| Crystal | Symmetry | System | Functional | Remark | Weakest principal silicon-29 hyperfine coupling [MHz] | ²⁹Si principal hyperfine coupling constant (intermediate in magnitude) [MHz] | ²⁹Si principal hyperfine coupling constant of largest magnitude [MHz] |
|---|---|---|---|---|---|---|---|
| diamond cubic silicon | - | pair made of a Ga substitutional and a Co interstitial defect, charge 0, spin 1, about C3v symmetry, nucleus: Si with 4 Si at 2.34 to 2.39 Å and 1 Co at 2.45 Å, 2.45 Å from the atom with the most spin, mean of 3 alike | HSE | the isotropic part lacks core polarization | -4.68 | -6.41 | -7.20 |
| 3C-silicon carbide | No. 216 | pair made of a substitutional P impurity at the Si site and a Si-site vacancy, 3C polytype, charge -1, spin 1, about Cs symmetry, nucleus: Si with 4 C at 1.83 to 1.91 Å, 3.66 Å from the atom with the most spin, mean of 2 alike | HSE | the isotropic part lacks core polarization | 10.1 | 11.0 | 11.7 |